First-principles data

- SnGe3Se8 (C2): r2SCAN meta-GGA incompressibility 18 GPa
- Nb3SnS8 (P-3m1): rVV10 incompressibility 39 GPa
- Si3CSn2 (Imm2): HSE03 incompressibility 89 GPa
- Ta2NbCN2 (Cm): SevenNet-l3i5 (machine-learned potential) incompressibility 340 GPa
- Nb3Mo5 (C2): PET-OMAD-S (machine-learned potential) incompressibility 218 GPa
- IrGe2 (Pnnm): DFT (PBEsol) incompressibility 154 GPa
- NaHHfF6 (P1): HSE06 hybrid DFT incompressibility 12 GPa
- MgHgSi2Sb4 (I-4): DFT (PBEsol) incompressibility 49 GPa
- Ta5NbS6 (P-31m): PET-OMat-S (machine-learned potential) incompressibility 192 GPa
- PdPtNi8 (P4/m): EAM (force field) incompressibility 189 GPa
- Ti3Zn (Pm-3n): PET-OMAD-S (machine-learned potential) incompressibility 114 GPa
- Sc3RuGa2Al3 (P-62m): PET-OMat-S (machine-learned potential) incompressibility 95 GPa
- K2CaZrS4 (P2/m): Hartree-Fock incompressibility 42 GPa
- CaN2Cl2 (C2/m): vdW-DF3-opt2 incompressibility 11 GPa
- BaSbAs (Amm2): PET-MAD-S 1.6 (machine-learned potential) incompressibility 37 GPa
- B4N2PAs (P3m1): DFT (PBEsol) incompressibility 204 GPa